Calculated properties

| compound | system | functional | remark | a_iso(¹⁷O) [MHz] | axial component of the ¹⁷O hyperfine tensor, (A∥ − A_iso)/2 [MHz] | ¹⁷O NQCC [MHz] | spin density integrated over the atom's Voronoi cell [electrons] |
|---|---|---|---|---|---|---|---|
| theta-aluminum(III) oxide | vacant Al site (Va_Al), charge +1, spin 1, on the Al site with 4 O at a mean 1.77 Å, about C1 symmetry, nucleus: O with 1 O at 1.32 Å and 1 Al at 1.90 Å, 5.46 Å from the atom with the most spin | DD-PBE0 on HSE06 geometries | the state is in doubt | -21.2 | -31.9 | -14.8 | 0.346 |